First-principles data

crystal & space group & case & theory & remark & surface energy [J/m2] \\
\hline
triiron aluminide & I4/mmm & (100) slab, 8.0 Å thick layer & DFT (PBEsol) & - & 2.53 \\
Mg2Pb3S4Se & R-3m & (11-20) slab, 6.0 Å thick layer & hybrid DFT (HSE06) & - & 0.54 \\
Pt2Cu5 & C2/c & (001) slab, 10.2 Å thick layer & MEAM (force field) & - & 1.87 \\
MgPdF4 & Cmmm & (010) slab, 10.0 Å thick layer & DFT (PBEsol) & - & 0.28 \\
CuInO3 & R3m & (11-20) slab, 10.2 Å thick layer & DFT (PBEsol) & doubtful: the cells may differ in a second way, such as a distortion that only some of them made, so their differences needn't come from the stated change & 0.73 \\
LaBiO4 & C2/c & (001) slab, 4.1 Å thick layer & r²SCAN+D3(BJ)-ATM & - & 0.82 \\
Mo2Zn & P-3m1 & (10-10) slab, 7.7 Å thick layer & hybrid DFT (HSE06) & doubtful: it includes the strain energy of another functional's geometry & 3.23 \\
Y2CoZn & Fm-3m & (110) slab, 7.2 Å thick layer & DFT (PBEsol) & - & 1.23 \\
AgCuO2 & P21/c & (001) surface, 9.6 Å film & DFT (r2SCAN) & - & 1.13 \\
MgGa2GeN4 & I-42m & (100) slab, 9.2 Å thick layer & PBEsol+D3 & doubtful: it includes the strain energy of another functional's geometry & 3.48 \\
Zn6S5Se & P31m & (10-10) slab, 5.7 Å thick layer & hybrid DFT (HSE06) & - & 0.44 \\
PtAs & P63/mmc & (10-10) slab, 10.1 Å thick layer & PET-MAD-S 1.6 (machine-learned potential) & - & 0.67 \\
Zr3Ta2C5 & C2/m & (100) surface, 14.0 Å film & r²SCAN+SOC & doubtful: it includes the strain energy of another functional's geometry & 4.22 \\
CsLiMgS2 & I-4m2 & (100) surface, 8.3 Å film & r²SCAN+D4 & doubtful: it includes the strain energy of another functional's geometry & 0.55 \\
CaMgPt2Al2 & P-3m1 & (10-10) slab, 11.4 Å thick layer & DFT (PBEsol) & - & 1.75 \\
Pb4SnSe5 & C2/m & (110) surface, 8.1 Å film & N12 & doubtful: it includes the strain energy of another functional's geometry & 0.26 \\
CaYS2 & P4/mmm & (110) slab, 8.3 Å thick layer & DFT (PBEsol) & - & 0.58 \\
tungsten diboride & R-3m & (11-20) slab, 4.5 Å thick layer & DFT (PBEsol) & - & 3.22 \\
HfZrPd4In2 & P-6m2 & (11-20) slab, 8.9 Å thick layer & PET-MAD-S 1.6 (machine-learned potential) & - & 1.59 \\
BaNiSnGe2 & I4mm & (100) slab, 6.9 Å thick layer & hybrid DFT (HSE06) & doubtful: it includes the strain energy of another functional's geometry & 0.70 \\
Ti3Pd7 & C2/m & (100) slab, 13.7 Å thick layer & hybrid DFT (HSE06) & doubtful: it includes the strain energy of another functional's geometry & 1.94 \\
Pb4SnSSe4 & C2/m & (010) surface, 4.3 Å film & DFT (PBEsol) & - & 0.26 \\
MgZn2Te3 & Cmc21 & (010) surface, 11.4 Å film & hybrid DFT (HSE06) & - & 0.33 \\
HgZn4S3Te2 & Cm & (010) surface, 6.1 Å film & PET-OMat-S (machine-learned potential) & - & 0.24 \\
La2AuP2O & C2/m & (110) slab, 8.0 Å thick layer & r²SCAN+D3(BJ) & - & 1.37 \\
ScTlGeCl6 & P312 & (11-20) slab, 6.7 Å thick layer & DFT-LDA & doubtful: it includes the strain energy of another functional's geometry & 0.24 \\
MgCuAs & P3m1 & (11-20) slab, 6.2 Å thick layer & hybrid DFT (HSE06) & doubtful: it includes the strain energy of another functional's geometry & 0.65 \\
NbCo4Al5 & P4/mmm & (110) surface, 8.0 Å film & MS1 & doubtful: it includes the strain energy of another functional's geometry & 2.40 \\
SrCaGa2 & Amm2 & (010) slab, 8.5 Å thick layer & DFT (PBEsol) & - & 0.73 \\
BaAg2BSe4 & I-42m & (100) slab, 13.6 Å thick layer & SevenNet-0 (machine-learned potential) & - & 0.22 \\
YbNiAl & P-62m & (10-10) slab, 5.7 Å thick layer & r²SCAN+rVV10 & doubtful: it includes the strain energy of another functional's geometry & 1.55 \\
Mg2Pd3Sn & P-3m1 & (10-10) surface, 11.7 Å film & PET-MAD-S 1.6 (machine-learned potential) & - & 1.24 \\